Simulation summary

compound & symmetry & theory & result \\
\hline
CsBrF$_{2}$ & R-3m & r²SCAN & r2SCAN-calculated gap in the absence of spin-orbit effects 3.71 eV \\
UHg2Cs2Br6 & C2/m & r2SCAN+rVV10 & effective mass of electrons 24.00 m_e \\